First-principles data

Ag$_{3}$MgSr$_{2}$ (space group #69); r²SCAN; color coordinate L*: 88; CIELAB a*: -2; b*: 4; CIE 1976 a,b chroma: 4
AlFe$_{6}$Si (space group #123); r²SCAN; unscreened free-carrier plasma energy ħω_p: 5.73 eV; lowest bare plasma energy over all polarisations: 5.35 eV; solar absorptance of an opaque sample: 39 %; visible light transmittance of a 10 nm film: 25 %; avg. Im ε$_{inter}$ for λ from 800 to 2500 nm: 25
Zr$_{2}$N$_{2}$Se (space group #71); r²SCAN; electron effective mass m$_{n}$* (density of states): 1.3 m_e; effective density of states in the conduction band at 300 K: 3.8e+19 cm^-3; energy separation between the two lowest conduction bands: 0.93 eV; m$_{h}$*: 0.72 m_e; hole density-of-states effective mass: 1.1 m_e; effective DOS N$_{v}$ (T = 300 K): 2.9e+19 cm^-3
Cu$_{4}$Yb$_{3}$Si$_{4}$ (space group #71); r²SCAN; number of 3p electrons per silicon atom in filled states: 3.1; occupied Si 3p band centre relative to E$_{F}$: -2.78 eV
Ga$_{2}$InZn$_{2}$ (space group #139); r²SCAN; calculated energy gap: 0.00 eV
La3YO (space group Pm-3m); r2SCAN+rVV10; real part ε$_{1}$ of the complex permittivity for 633 nm light: -16; ε$_{2}$ at 633 nm: 20
olivine ZnEr$_{2}$S$_{4}$; r²SCAN; B$_{0}$: 74 GPa
Na3OsH7 (space group P42/mnm); r²SCAN; average volume of sodium atoms by Bader partitioning: 9.6 Å³; average volume of osmium atoms by Bader partitioning: 19.3 Å³; average volume of hydrogen atoms by Bader partitioning: 10.1 Å³
Y$_{14}$LaCa (space group #38); r²SCAN; ΔH$_{f}$: 0.05 eV atom⁻¹
ZnZr$_{6}$S$_{2}$ (space group #58); r²SCAN; plasma frequency: 2.25 eV; square root of the mean-square Fermi velocity: 2.43 ×10⁵ m/s; ρ$_{0}$ × λ: 25.3 ×10⁻¹⁶ Ω m²; minimum plasma frequency: 1.38 eV; ω$_{p}$,max: 3.36 eV; ρλ along the most favorable axis: 12.2 ×10⁻¹⁶ Ω m²
SnCdK$_{2}$Br$_{6}$ (space group #146); r2SCAN+rVV10; mean atomic volume: 33.6 A^3/atom
Co$_{3}$Ti$_{5}$ (space group #123); r²SCAN; first-neighbor distance r(Ti–Co): 2.58 Å
Ga$_{4}$RhCoY$_{2}$ (space group #38); r²SCAN; number of 4d electrons per yttrium atom in filled states: 2.1; occupied Y 4d band centre relative to E$_{F}$: -2.50 eV; number of 3d electrons per cobalt atom in filled states: 7.9; occupied Co 3d band centre relative to E$_{F}$: -1.65 eV; number of 4d electrons per rhodium atom in filled states: 8.4; occupied Rh 4d band centre relative to E$_{F}$: -2.60 eV
SrAlSn3 (space group I4mm); r²SCAN; unscreened free-carrier plasma energy ħω_p: 6.01 eV; lowest bare plasma energy over all polarisations: 1.68 eV; lowest-energy plasmon: 12.31 eV; solar absorptance of an opaque sample: 37 %; visible light transmittance of a 10 nm film: 20 %; hyperbolic window width: 0.70 eV
IrRhCaP$_{2}$ (space group #154); r²SCAN; B$_{0}$: 142 GPa
Ga$_{2}$PoSe$_{2}$ (space group #109); r2SCAN+rVV10; mean atomic volume: 28.7 A^3/atom